First-principles data

The band of the symmetric Hf-O stretch of O bonded to C and Hf (mixed with the O-C stretch of CH3 bonded to O; one mode per cell) at the reacting site after the step O-Hf(OMe)3* + H2O → O-Hf(OH)(OMe)2* + MeOH (earlier: Hf(OMe)4 monomer binds at O-H and loses OMe as MeOH) on alpha-cristobalite SiO₂ (101) surface carrying 4.9 × 10¹⁴ single silanols/cm² (simulation cell of 1.6 nm²) was studied in rev-vdW-DF2 (remark: not checked against measurements; the product may have lower forms; less sure, as it couples to atoms that were held), where its integrated IR absorption intensity per cell, polarised along the surface normal equals 14 km/mol.